First-principles data

Calculations on Ti6O (space group P-31m) (+1% biaxial strain in the (11-20) plane) with SevenNet-l3i5 (machine-learned potential) (remark: without LO-TO splitting) yield an ω_max(Γ) of 427 cm-1.
With PBEsol, we obtain for La4N2S3 (space group C2/c) (-1.5% uniaxial strain along [010]) a strain energy Es of 1.895 meV per atom and a longitudinal stress in uniaxial tension (+) or compression (−) of -1.764 GPa.